DFT results

Crystal	Symmetry	Functional	E$_a$(NH$_3$(g) dissociative adsorption, MLIP//MLIP) [eV]	Dissociation barrier of adsorbed NH$_3$ (MLIP, on MLIP-relaxed structures) [eV]
Ba$_2$ZnSb$_2$(100) surface	#72	PET-MAD (on structures that it relaxed, not DFT)	0.87	1.48
HfTiNi$_2$P$_2$(120) surface	#31	PET-MAD (on structures that it relaxed, not DFT)	0.00	1.04